## FeCo₂ (P-3m1, #164)
DFT-PBEsol results
formation energy per atom: 0.05 eV/atom

## HfTiC₂ (P4/mmm, #123)
r²SCAN+rVV10 results
formation energy per atom: -1.06 eV/atom

## Mn₂SbCl (P3m1, #156)
r²SCAN+rVV10 results
remark: doubtful: it includes the strain energy of another functional's geometry
formation energy per atom: -0.39 eV/atom

## InB₃Sb₄ (R3m, #160)
PET-OMat-S (machine-learned potential) results
formation energy per atom: 0.39 eV/atom